Computed values

| formula | case | theory | remark | soft-mode share of the a-axis lattice permittivity |
|---|---|---|---|---|
| perovskite SrTiO3 with 2 Y for Sr and 2 Al for Ti in 8 formula units | one quasi-random cell, stress-free, space group P1, pseudocubic axes a ≤ b ≤ c | DFT-LDA | the same calculation in r2SCAN+rVV10 missed its lab check; the cell is polar, so this may be a frozen ferroelectric's response; omits the quantum motion that keeps real SrTiO3 non-polar | 0.13 |